Computed values

With r²SCAN, we obtain for tetragonal Sc2PtSn (P4/mmm) a volume of 20.4 Å³/atom. With HSE06, we obtain for a (110) slab of tetragonal AuGeP2 (I-42d) (thickness t = 3.9 Å) a density of states within about 0.2 eV of the Fermi level of 0.500 states/eV per atom.